DFT results

Formula, Symmetry, Case, Functional, Remark, Result
3C-GaP, -, Y on the Ga site (Y_{Ga}), DFT-r2SCAN, this charge state isn't settled, "minimum Y–P interatomic distance in charge state 0 2.60 Å; Y off-site displacement, q = 0 0.25 Å"
zinc-blende AlP, #216, Y on the Al site (Y_{Al}), DD-RSH-CAM, -, "minimum Y–P interatomic distance in charge state +2 2.71 Å; Y off-site displacement, q = +2 0.91 Å; minimum Y–P interatomic distance in charge state +1 2.63 Å; Y off-site displacement, q = +1 0.57 Å; minimum Y–P interatomic distance in charge state 0 2.59 Å; Y off-site displacement, q = 0 0.15 Å"